DFT results

CsLiFe2Cl6 in P1 | r²SCAN+U+rVV10 | Fe–Cl nearest-neighbor distance 2.28 Å | Li–Cl nearest-neighbor distance 2.32 Å | Cs–Cl nearest-neighbor distance 3.41 Å
MgCu₂Ag in Pmmn | r²SCAN | Cu–Ag nearest-neighbor distance 2.66 Å | Mg–Cu nearest-neighbor distance 2.70 Å
TiVBi in I4/mmm | r²SCAN+rVV10 | Ti–V nearest-neighbor distance 2.65 Å | Ti–Bi nearest-neighbor distance 3.00 Å
alpha-Ta5Si3 in I4/mcm | r²SCAN | shortest Si–Si distance 2.39 Å | Ta–Si nearest-neighbor distance 2.56 Å
Y₈GaSb₃Te₄ in R3̄m | r²SCAN+rVV10 | Y–Ga nearest-neighbor distance 2.90 Å | Y–Sb nearest-neighbor distance 3.02 Å | Y–Te nearest-neighbor distance 3.12 Å
ZrGeTeSe₃ in Cmc2₁ | r²SCAN+rVV10 | shortest Se–Se distance 2.36 Å | Ge–Se nearest-neighbor distance 2.46 Å | Ge–Te nearest-neighbor distance 2.64 Å | Zr–Se nearest-neighbor distance 2.75 Å
Pa₃NpN₇ in Cmcm | r²SCAN | Np–N nearest-neighbor distance 2.14 Å | Pa–N nearest-neighbor distance 2.24 Å
V₂NiGe in P4/mmm | r²SCAN | Ni–Ge nearest-neighbor distance 2.53 Å | shortest V–V distance 2.53 Å
Zn₂Co₃O₈ in P1̄ | r²SCAN+U | Co–O nearest-neighbor distance 1.78 Å | Zn–O nearest-neighbor distance 1.93 Å
C10H16Cu2I2NP in P-1 | r²SCAN+rVV10 | H–C nearest-neighbor distance 1.08 Å | N–C nearest-neighbor distance 1.34 Å | C–P nearest-neighbor distance 1.83 Å | N–Cu nearest-neighbor distance 1.98 Å | Cu–P nearest-neighbor distance 2.17 Å | Cu–I nearest-neighbor distance 2.62 Å
Mn4FeCo10Si5 in R-3m | r²SCAN | Fe–Co nearest-neighbor distance 2.38 Å | Co–Si nearest-neighbor distance 2.39 Å | Mn–Co nearest-neighbor distance 2.42 Å
KZnInSe₃ in P2₁/m | r²SCAN+rVV10 | Zn–Se nearest-neighbor distance 2.44 Å | In–Se nearest-neighbor distance 2.69 Å | K–Se nearest-neighbor distance 3.30 Å
Au₂AgSb in P4/mmm | r²SCAN | shortest Au–Au distance 2.80 Å | Ag–Sb nearest-neighbor distance 2.90 Å
NaPaOSe₂ in Cmcm | r²SCAN | Pa–O nearest-neighbor distance 2.13 Å | Na–Se nearest-neighbor distance 2.85 Å
LiIn₂AsSe₂ in I4̄m2 | r²SCAN+rVV10 | Li–Se nearest-neighbor distance 2.52 Å | In–As nearest-neighbor distance 2.61 Å
NaLaTeS in R-3m | r²SCAN+rVV10 | La–S nearest-neighbor distance 2.86 Å | Na–Te nearest-neighbor distance 3.00 Å